Simulation summary

Mg3CrO5 [P4/nmm]
functional: DFT (r2SCAN)
total magnetic moment per atom: 0.22 μB per atom

ordered Sr0.5Ca0.5TiO3 [I-42m]
functional: rigid-ion Morse (force field)
atomic volume: 11.7 Å³/atom

MoMn5Ir2 [Amm2], +1.6% biaxial strain in the (010) plane, other dimensions held
functional: DFT (PBE)
mean density of states in a window of roughly ±0.2 eV centred on E_F: 1.187 states/eV per atom

A-Gd2O3, +1% biaxial strain in the (0001) plane
functional: DFT (r2SCAN)
harmonic mean of the directional hole effective masses: 1.014 m₀
largest on-site spin moment: 6.752 μB
ΔE vs. the undeformed cell: 2.201 meV per atom
average in-plane stress (tensile positive): 2.674 GPa

Sr2ZrSnO6 [P4/mmm]
functional: DFT (PBE)
calculated bandgap: 1.98 eV

Ca4Ni6O13 [Fmm2]
functional: PBE+U
ΔE_f: -1.65 eV/atom

HfZrTi2O8 [Pmm2]
functional: DFT (PBEsol)
electron band mass: 0.71 m₀

ZnMnSe2 [R3m]
functional: DFT (PBE)
ΔE_f: -0.52 eV/atom